[r2SCAN with HSE06 band edges] MgTe2O5 (Pbcn), F on O's site, site 8d at 0.19 0.21 0.18: ZPL (h⁺ capture at q = -1) = 1.77 eV, relaxation energy for hole capture in charge state -1 = 1.33 eV, mean phonon energy E_ph for capture of a hole by the -1 charge state = 35 meV, classical hole capture barrier (q = -1) = 0.04 eV
[r2SCAN+rVV10 with HSE06 band edges] Rb2Te3 (Pnma), Sb on Te's site, site 4c at 0.38 0.25 0.17: ZPL (h⁺ capture at q = -1) = 0.97 eV, relaxation energy for hole capture in charge state -1 = 0.22 eV, mean phonon energy E_ph for capture of a hole by the -1 charge state = 12 meV, lower-bound Huang-Rhys factor for capture of a hole by the defect with charge -1 = 18.4, classical hole capture barrier (q = -1) = 0.63 eV, emission peak energy for radiative hole capture in charge state -1 = 0.75 eV